First-principles data

PBEsol run on Sr3S2Se (P-3m1, trigonal) finished: volume = 27.7 Å³ per atom
PBEsol run on Ga3B4Sb7 (R3m, rhombohedral) finished: elastic Debye temperature = 318.0 K